DFT results

formula, space group, case, method, "avg. 1NN radial relaxation around the defect (+ outward, − inward) [angstrom]", largest host-atom relaxation distance [angstrom]
monoclinic InN4Sc3, "C2/m, #12", "neutral vacant scandium site (site 2 of 4), 32-atom host supercell", PBE, 0.150, 0.166